Calculated properties

the Si(110)/WSi2 interface, with Er segregated at the interface was studied in r2SCAN with HSE06 band edges (remark: this method failed its lab check; 4f levels left out), where its electron barrier height equals 0.55 eV and its hole barrier height equals 0.57 eV.
Within r2SCAN with HSE06 band edges, the β-Ga2O3(001)/YB2 interface (remark: this method failed its lab check) is found to have an electron barrier height of -0.02 eV and a hole barrier height of 4.21 eV.
monolayer TiS3 in contact with VTe2 was studied in r2SCAN+rVV10 with HSE06 band edges (remark: this method failed a lab check: a barrier's change between two contacts, against spectra), where its electron barrier height equals 0.383 eV and its hole barrier height equals 0.732 eV.
a hexagonal TaSi2(0001) contact to rhombohedral ZnPtF6(01-12) was studied in r2SCAN+rVV10 with HSE06 band edges (remark: this method failed a lab check: a barrier's change between two metals on one substrate), where its electron barrier height equals 0.98 eV and its hole barrier height equals 3.28 eV.